Calculated properties

Crystal & Symmetry & Case & Method & Result \\
\hline
Ba$_{3}$Y$_{2}$O$_{6}$ & I4/mmm, No. 139 & - & r²SCAN & electronic part of the relative permittivity (ε$_{el}$) 3.86; ε$_{ionic}$ 42.8; refractive index (RI) 1.96; optical anisotropy Δn 0.067; sub-bandgap reflectance 0.106; electronic polarizability 23.9 Å³ per formula unit \\
calcium tellurite & P2$_{1}$, No. 4 & at 300 kelvin & r²SCAN & median mean free path Λ of thermal energy carriers 25 nm; v$_{median}$ of heat-carrying phonons 2.0 km/s; median lifetime of the phonons responsible for heat conduction 12 ps \\
SrIn$_{2}$Se$_{4}$ & Cccm, No. 66 & - & r²SCAN+rVV10 & rms atomic displacement of strontium per Cartesian direction at 0 K 0.048 Å; rms atomic displacement of indium per Cartesian direction at 0 K 0.042 Å; rms atomic displacement of selenium per Cartesian direction at 0 K 0.046 Å \\
vanadium digermanide & P6$_{2}$22, No. 180 & - & r²SCAN & relative volume increase due to zero-point motion 0.55 % of volume; 300 K volume 14.63 Å3/atom; ρ(300 K) 7.42 g/cm³; bulk modulus K$_{0}$ in the static approximation 141 GPa; bulk modulus (0 K) 138 GPa; bulk modulus (300 K) 133 GPa \\